Calculated properties

When GeTiO3 [Pm-3m, #221] is calculated with revPBE (remark: doubtful), the electron effective mass is 0.30 m_0.
When IrCo2Ni [P4/mmm] (at 16 GPa) is calculated with MACE-MPA-0 (machine-learned potential) (remark: without LO-TO splitting), the top zone-centre optical mode is 264 cm-1.
When Ti2SiGe [C2/m] (+1% biaxial strain in the (001) plane) is calculated with PET-MAD-S 1.6 (machine-learned potential) (remark: without LO-TO splitting), the top zone-centre optical mode is 339 cm-1.
When Ag3Cu3In2 [Pm, #6] is calculated with PET-OMat-S (machine-learned potential), the compression modulus is 90 GPa.
When Al3P2As [P3m1, #156] (uniaxial strain ∥ [0001]: +0.75%) is calculated with DFT-LDA, the volume per atom is 20.8 Å3/atom.
We ran PBE+U on an ultrathin sheet of CoOCl and found that its VBM depth below vacuum is 6.61 eV.
We ran GGA-PBE on NaCl-type vanadium monohydride (remark: doubtful: the cell is unstable against strain in DFT) and found that its second-order elastic constant C11 is 171.5 GPa, its second-order elastic constant C12 is 215.5 GPa and its second-order elastic constant C44 is -40.45 GPa.
When NiCu3 [R-3m, #166] (ε_biax = -0.5% in the (0001) plane) is calculated with CHGNet 0.3.0 (machine-learned potential), the strain energy Es is 0.498 meV atom⁻¹ and the mean biaxial stress (tension positive) is -1.339 GPa.
When SnSi6C7 [R3m, #160] is calculated with r²SCAN, the volume per atom is 11.1 Å3/atom.
When manganese silicon nitride [Pna2_1, #33] (+4.5% [100]/[001] shear strain) is calculated with PBE+U, the calculated lowest direct bandgap is 3.316 eV.
When Sn2GeSi3N8 [Pm, #6] (uniaxial strain ∥ [001]: -1.2%) is calculated with PBE+D3, the direction-averaged hole mass mh (harmonic mean) is 1.530 m_0.
We ran r2SCAN+D3(BJ)-ATM on an ultrathin sheet of boron nitride and found that its electron affinity is 0.81 eV.
When HfZrN2 [P4/nmm, #129] (ε_biax = +2% in the (001) plane) is calculated with GGA-PBE, the calculated bandgap energy is 0.00 eV.
We ran GGA-PBE on GeSiO4 [P21/c] (-0.5% uniaxial strain along [100]) and found that its lattice constant a is 5.131 Å, its lattice parameter b is 4.365 Å, its c-axis length is 5.149 Å, its calculated density is 5.197 g/cm^3, its nearest-neighbor distance averaged over all atoms is 1.794 Å and its shortest center-to-vertex distance in the O coordination polyhedron is 1.764 Å.
When ZrTiN2 [P-3m1, #164] is calculated with GGA-PBE, the calculated density is 6.162 g/cm^3, the nearest-neighbor distance averaged over all atoms is 2.210 Å, the lattice constant a is 3.082 Å, the c-axis length is 5.474 Å and the mean Ti-site bond distance (CN = 6) is 2.173 Å.
We ran PET-OMat-S (machine-learned potential) on BaPbZr2O6 [Pmm2, #25] and found that its volume per atom is 15.1 Å3/atom.